{"compound": "GaN(0001), with three F for every four top Ga atoms", "system": "recoil ejection of F from the surface, kick along the outward normal to the F atom, which has 1 F-Ga bond to the surface and is outermost, 1.05 nm² cell at 0 K, one trajectory after a recoil of 5.735 eV", "method": "r2SCAN molecular dynamics", "restoring force F acting on the recoiling F atom at 7.38 fs [eV/Å]": 3.39, "restoring force F acting on the recoiling F atom at 16.32 fs [eV/Å]": 2.56, "restoring force F acting on the recoiling F atom at 25.64 fs [eV/Å]": 1.81, "restoring force F acting on the recoiling F atom at 39.69 fs [eV/Å]": 0.86, "restoring force F acting on the recoiling F atom at 56.3 fs [eV/Å]": 0.41}